Computed values

r2SCAN meta-GGA gives Ba5SrCa2 [Cmcm] an average Bader charge of Ba of 0.40 e, an average Bader charge of Sr of -0.08 e and an average Bader charge of Ca of -0.96 e.
r2SCAN meta-GGA gives Ba2Pd4SnGe3 [P-4m2] an average Bader charge of Ba of 1.28 e, an average Bader charge of Pd of -0.66 e, an average Bader charge of Sn of 0.26 e and an average Bader charge of Ge of -0.06 e.
r2SCAN meta-GGA gives Cu6AlSn [P-6m2] an average Bader charge of Cu of -0.27 e, an average Bader charge of Al of 1.32 e and an average Bader charge of Sn of 0.30 e.
r2SCAN+rVV10 predicts that NaBaYCl6 [P-31c] has an average Bader charge of Na of 0.88 e, an average Bader charge of Ba of 1.65 e, an average Bader charge of Y of 2.19 e and an average Bader charge of Cl of -0.79 e.